First-principles data

[r²SCAN+rVV10] C3H10CdCl3N in #62: B/G = 1.98, P-wave velocity V_P = 3.44 km/s, shear sound velocity = 1.89 km/s, mean sound speed = 2.10 km/s, Debye temperature θ_D = 278 K, minimum lattice thermal conductivity = 0.79 W m⁻¹ K⁻¹
[DFT-r2SCAN] Sc2ZrGa9 in #123 (remark: metallic, and in good metals electrons carry most of the heat): B/G = 2.55, P-wave velocity V_P = 4.55 km/s, shear sound velocity = 2.31 km/s, mean sound speed = 2.59 km/s, Debye temperature θ_D = 300 K, minimum lattice thermal conductivity = 0.77 W m⁻¹ K⁻¹
[DFT-r2SCAN] HfZr6Rh2 in #12 (remark: metallic, and in good metals electrons carry most of the heat): B/G = 2.79, P-wave velocity V_P = 4.53 km/s, shear sound velocity = 2.23 km/s, mean sound speed = 2.51 km/s, Debye temperature θ_D = 273 K, minimum lattice thermal conductivity = 0.67 W m⁻¹ K⁻¹
[DFT-r2SCAN] Sc5Ru4Ge in #123 (remark: metallic, and in good metals electrons carry most of the heat): B/G = 2.31, P-wave velocity V_P = 5.58 km/s, shear sound velocity = 2.92 km/s, mean sound speed = 3.27 km/s, Debye temperature θ_D = 381 K, minimum lattice thermal conductivity = 0.97 W m⁻¹ K⁻¹
[DFT-r2SCAN] HfCu3 in #59 (remark: metallic, and in good metals electrons carry most of the heat): B/G = 3.46, P-wave velocity V_P = 4.40 km/s, shear sound velocity = 2.01 km/s, mean sound speed = 2.27 km/s, Debye temperature θ_D = 281 K, minimum lattice thermal conductivity = 0.81 W m⁻¹ K⁻¹
[r²SCAN+rVV10] PuCl4F in #87: B/G = 1.51, P-wave velocity V_P = 2.73 km/s, shear sound velocity = 1.62 km/s, mean sound speed = 1.79 km/s, Debye temperature θ_D = 178 K, minimum lattice thermal conductivity = 0.37 W m⁻¹ K⁻¹
[r²SCAN+U] Mn2Ti3O8 in C2/m: B/G = 3.91, P-wave velocity V_P = 6.97 km/s, shear sound velocity = 3.04 km/s, mean sound speed = 3.43 km/s, Debye temperature θ_D = 455 K, minimum lattice thermal conductivity = 1.4 W m⁻¹ K⁻¹
[r²SCAN+rVV10] C3H8CaNO7P in #4: B/G = 1.71, P-wave velocity V_P = 5.63 km/s, shear sound velocity = 3.23 km/s, mean sound speed = 3.59 km/s, Debye temperature θ_D = 514 K, minimum lattice thermal conductivity = 1.6 W m⁻¹ K⁻¹